Computed values

Formula	Symmetry	Method	Mean linear thermal expansion at 300 K by r2SCAN [10⁻⁶/K]	Mean linear thermal expansion from 300 to 1000 K by r2SCAN [10⁻⁶/K]	Mean Grüneisen parameter at 300 K by r2SCAN	Thermal pressure coefficient at 300 K by r2SCAN [MPa/K]	expt.
zinc blende BeS	-	r²SCAN+rVV10, quasi-harmonic to first order	6.4	8.7	0.89	1.85	-
intermetallic RuIr2	No. 71	r²SCAN, quasi-harmonic to first order	6.75	7.1	2.52	7.30	-
beta-ZrSi	No. 63	r²SCAN, quasi-harmonic to first order	7.5	8.3	1.59	3.29	ZrSi (phase not stated): linear thermal expansion coefficient 8.3 10⁻⁶/K
UMn	Fd-3m	r²SCAN, quasi-harmonic to first order	14.48	15.5	1.64	3.99	-